compound; space group; case; method; remark; energy of substitution [eV]
In4AlSb5; I-4; Ti substituting for Al, 1 in 4; HSE06; doubtful: it includes the strain energy of another functional's geometry; 1.09
triclinic Mg₂Hg₃Zn₂Te₇; P1; Ga-for-Zn substitution (Ga_Zn) (site 1 of 2), 1 in 4; r²SCAN; -; 1.02
In2Si2O7; C2/m; Rh substituting for Si, 1 in 6; r²SCAN; -; 8.66
tetragonal CsReF₈; P4/nmm; Rb-for-Cs substitution (Rb_Cs), 1 in 4; PBEsol; -; 0.18
ScPd5As; P4/mmm; Al substituting for As, 1 in 4; r2SCAN+rVV10+SOC; -; -0.74
hexagonal Ba₄Nb₂O₉; P6₃/m; Cs-for-Ba substitution (Cs_Ba) (site 3 of 3), 1 in 8; LDA; doubtful: it includes the strain energy of another functional's geometry; 4.39
orthorhombic La₂Cu₂O₅; Pbam; Gd-for-La substitution (Gd_La), 1 in 8; r²SCAN; doubtful: the cells may be in different spin or electronic states, so their differences needn't come from the stated change; 0.16
Sc2GeSe4; R3m; Br substituting for Se (site 1 of 4), 1 in 16; MS-PBEl; doubtful: it includes the strain energy of another functional's geometry; 0.20